Task: estimate the HSE06 on r2SCAN geometries result for an O atom (bonded to 1 In and 2 Ga; 3.41 Å from the defect) at interstitial H (charge +1; as a hydroxyl; nearest metals Ga at 2.4 Å, Zn at 2.6 Å, Ga at 2.6 Å, In at 2.7 Å and In at 2.7 Å) in InGaZnO4 quenched into the amorphous state at 270 K ps⁻¹ (remark: such values missed their lab check; a learned potential made the glass).
Answer: ¹⁷O QCC (C_Q) 6.13 MHz